Calculated properties

HfPtSi2 (space group Pmn2_1, #31), As_Si (next to 3 Hf, 4 Pt and 3 Si), 1 in 16 / PBEsol / substitutional energy 0.89 eV
WGeSi (space group Amm2, #38), In_Ge (next to 5 Ge and 5 W), 1 in 8 / vdW-DF-cx (remark: doubtful: it includes the strain energy of another functional's geometry) / substitutional energy 1.11 eV
Ti3VSi2Ge2 (space group Pmmm), Al substituting for Ge, 1 in 8 / PBE / substitutional energy 0.06 eV
Ti2N2ClBr (space group Pmm2, #25), Te_Br, 1 in 4 / r²SCAN (remark: doubtful: it includes the strain energy of another functional's geometry) / substitutional energy 2.65 eV
HfZrSi2O8 (space group I-4, #82), Ga_Si (site 1 of 2), 1 in 4 / LAK (remark: doubtful: it includes the strain energy of another functional's geometry) / substitutional energy 4.71 eV
ordered CdCl1.5Br0.5 (space group P3m1, #156), S_Br, 1 in 4 / MACE-MPA-0 (machine-learned potential) (remark: doubtful: it includes the strain energy of another functional's geometry) / substitutional energy 1.91 eV
Y3AlN4 (space group R-3m, #166), O_N (next to 6 Y), 1 in 16 / PBE (remark: doubtful: it includes the strain energy of another functional's geometry) / substitutional energy -2.82 eV
Bi2Sb2SeTe5 (space group Cm, #8), Sn_Bi (site 1 of 2), 1 in 6 / PET-OMAD-S+D3(BJ) (machine-learned potential) / substitutional energy -0.13 eV
Sr2TiNbO6 (space group I4/m, #87), Na_Sr, 1 in 6 / vdW-DF2 (remark: doubtful: it includes the strain energy of another functional's geometry) / substitutional energy 1.92 eV
WReO6 (space group P4/mmm, #123), Nb_W, 1 in 4 / PET-MAD-S 1.6 (machine-learned potential) / substitutional energy -1.03 eV
Mo3S4SeTe (space group Cm, #8), I_S (site 1 of 4), 1 in 20 / r2SCAN+rVV10 / substitutional energy 2.32 eV
CdMg2ZnO4 (space group Amm2, #38), In_Zn, 1 in 4 / MACE-MPA-0 (machine-learned potential) / substitutional energy 0.35 eV
CuAlCr4S8 (space group I-4m2, #119), Mn_Cr, 1 in 8 / SevenNet-l3i5 (machine-learned potential) / substitutional energy 0.58 eV
In2GaP3 (space group I-4m2, #119), Mg_Ga, under -1% of biaxial strain in the (001) plane (on the ordered crystal's own axes), 1 in 5 / PET-OMat-S (machine-learned potential) / substitutional energy 0.08 eV
TiPtSe3Te, I_Te in a sheet, 1 in 6 / PBEsol / substitutional energy -0.22 eV
LiCl (space group R-3m, #166), Zn_Li, under +1% of biaxial strain in the (111) plane, 1 in 16 / MACE-MPA-0 (machine-learned potential) / substitutional energy 2.58 eV
Ir3Pt (space group Cmmm), Ag substituting for Pt, 1 in 8 / PBE / substitutional energy 1.08 eV
Cd6S3SeTe2 (space group P3m1, #156), I_Te (site 1 of 2), 1 in 6 / PET-OMat-S (machine-learned potential) / substitutional energy 0.00 eV
trigonal SrGe2, Ca_Sr, 1 in 9 / PBEsol (remark: doubtful: it includes the strain energy of another functional's geometry) / substitutional energy 0.16 eV
Ge6Si (space group C2/m), Bi substituting for Ge (site 4 of 6), 1 in 36 / r²SCAN / substitutional energy 1.63 eV
Hf5Zr (space group P-6m2, #187), W_Hf (site 2 of 3), 1 in 20 / PBE (remark: doubtful: it includes the strain energy of another functional's geometry) / substitutional energy 1.27 eV
W2MoGe2Si4 (space group Cm, #8), Zn_Si (next to 2 Ge, 3 Mo, 3 Si and 2 W), 1 in 12 / PET-OMat-S (machine-learned potential) / substitutional energy 1.00 eV
Mo2S2SeTe (space group P3m1, #156), Bi_S (site 2 of 2), 1 in 8 / LAK (remark: doubtful: it includes the strain energy of another functional's geometry) / substitutional energy 2.40 eV
ordered Si2.5Ge0.5N4 (space group Pm, #6), O_N (site 3 of 8), 1 in 16 / PBE / substitutional energy 0.03 eV
SnGeBr2I2 (space group P2/m), Bi substituting for Sn, 1 in 4 / LDA (remark: doubtful: it includes the strain energy of another functional's geometry) / substitutional energy 1.18 eV
ordered GaAs0.75P0.25 (space group P-43m, #215), S_P, 1 in 4 / LDA (remark: doubtful) / substitutional energy 0.29 eV
Al4N3P (space group Pm, #6), O_N (site 1 of 3), under +1.5% of biaxial strain in the (001) plane (on the ordered crystal's own axes), 1 in 12 / PBE / substitutional energy -0.91 eV
trirutile MgTa2O6, Nb_Ta, 1 in 8 / PBE / substitutional energy 0.63 eV
ZnSiN2 (space group P3m1, #156), Sb_Si, under +1.2% of biaxial strain in the (0001) plane (on the ordered crystal's own axes), 1 in 9 / PBE / substitutional energy 3.81 eV
Sn2SiGe3 (space group P3m1, #156), Sb_Sn (next to 3 Ge and 1 Si), 1 in 8 / PET-OMat-S (machine-learned potential) / substitutional energy 0.28 eV
wurtzite Si0.5Ge0.5 (space group P6_3mc, #186), C_Ge, 1 in 24 / r²SCAN (remark: doubtful) / substitutional energy 1.33 eV
Ag9In2Sn (space group P2/m, #10), Mg_Ag (site 4 of 4), 1 in 18 / PBE (remark: doubtful: it includes the strain energy of another functional's geometry) / substitutional energy -0.50 eV